DFT results

GGA-PBEsol run on Sc3B2AlN6 (space group Cm) finished: density = 3.196 g/cm³, mean distance to the nearest neighbour = 1.699 Å, lattice constant a = 11.79 Å, lattice constant b = 3.148 Å, lattice constant c = 7.601 Å, β of the conventional cell = 99.87 °
GGA-PBE run on PbHg2Sn2S5 (space group I4/mmm) (remark: doubtful: the cell's symmetry or starting geometry may have kept it from a lower structure) finished: density = 6.926 g/cm³, mean distance to the nearest neighbour = 2.741 Å, lattice constant a = 4.130 Å, lattice constant c = 28.28 Å, mean distance from Hg to its 6 nearest neighbours = 2.845 Å
GGA-PBE run on LiSbTi₂O₆ (space group R3, #146) finished: density = 4.524 g/cm³, mean distance to the nearest neighbour = 1.923 Å, lattice constant a = 5.418 Å, lattice constant c = 13.88 Å, mean distance from Ti to its 6 nearest neighbours = 2.010 Å
r²SCAN run on ilmenite CoTiO₃ finished: density = 5.044 g/cm³, mean distance to the nearest neighbour = 1.905 Å, lattice constant a = 5.051 Å, lattice constant c = 13.84 Å, mean distance from Co to its 6 nearest neighbours = 2.095 Å; vs experimental value: density 4.986 g/cm³ (X-ray), a = 5.066, c = 13.918 Å (ilmenite type, 298 K, X-ray diffraction)